Q: What does PBEsol give for Ag2In2SSe3 in C2?
A: The G_Hill is 14.69 GPa, the isotropic Young's modulus in the Voigt–Reuss–Hill (VRH) scheme is 40.36 GPa, the highest phonon frequency at q = 0 for the cell used in the calculation is 294.4 1/cm, the ν_H is 0.373, the polycrystalline longitudinal elastic wave velocity v_l is 3.595 km/s and the transverse acoustic velocity v_T in polycrystalline form is 1.616 km/s.

Q: What does PBEsol give for Hg3S2Se in Cc, monoclinic?
A: The G_Hill is 15.13 GPa, the isotropic Young's modulus in the Voigt–Reuss–Hill (VRH) scheme is 41.72 GPa, the ν_H is 0.378, the polycrystalline longitudinal elastic wave velocity v_l is 3.150 km/s, the transverse acoustic velocity v_T in polycrystalline form is 1.394 km/s and the Debye temperature Θ_D from the average sound velocity is 157.2 K.

Q: What does PET-MAD-S 1.6 (machine-learned potential) give for ZnInPSe in R3m, rhombohedral?
A: The G_Hill is 28.56 GPa, the isotropic Young's modulus in the Voigt–Reuss–Hill (VRH) scheme is 74.07 GPa, the ν_H is 0.297, the polycrystalline longitudinal elastic wave velocity v_l is 4.473 km/s, the transverse acoustic velocity v_T in polycrystalline form is 2.405 km/s and the Debye temperature Θ_D from the average sound velocity is 275.7 K.

Task: estimate the PET-OMAD-S (machine-learned potential) result for ordered La3Sb0.5As1.5Bi in C2, monoclinic.
Answer: G_Hill 14.12 GPa, isotropic Young's modulus in the Voigt–Reuss–Hill (VRH) scheme 38.87 GPa, highest phonon frequency at q = 0 for the cell used in the calculation 135.4 1/cm, La6SbBi5–La6SbAs5 mixing energy (C2/m endmembers as reference) 10.93 meV/atom, ν_H 0.377 and polycrystalline longitudinal elastic wave velocity v_l 3.217 km/s